Computed values

clean α-Al$_2$O$_3$(0001) surface, surface Al atom (bonded to 3 O, and to F of the adsorbate; 0.2 Å above the adsorbate-free surface's top heavy atom) beside intact adsorbed SF6, coverage 0.73 per nm²
functional: PBEsol ΔSCF on r2SCAN+rVV10 geometries
remark: its lab check passed, but had no case like this
ΔE$_B$(Al 2p3/2) relative to the substrate line: 0.44 eV